Calculations on Sc4YAl3N8 (R3m) with WC (remark: doubtful: it includes the strain energy of another functional's geometry) yield a formation energy of -1.9 eV per atom.
Calculations on Al₈Pt₃Hg (Pm3̄m) with HSE06 yield a formation energy of -0.8 eV per atom.
With PBEsol, we obtain for Sc2ZnSnN4 (Pm) a formation energy of -0.9 eV per atom.
Calculations on Al₂CaTe₄ (P4/nbm) with PBEsol yield a formation energy of -0.8 eV per atom.